PET-OMat-S (machine-learned potential) predicts that tetragonal SnPb$_7$S$_2$Se$_2$Te$_4$ [No. 107] has a highest Gamma-point phonon wavenumber of the calculated cell of 181.8 cm⁻¹. MACE-MPA-0+D3(BJ) (machine-learned potential) gives SnSiO3 [Cmcm] a highest Gamma-point phonon wavenumber of the calculated cell of 736.8 cm⁻¹.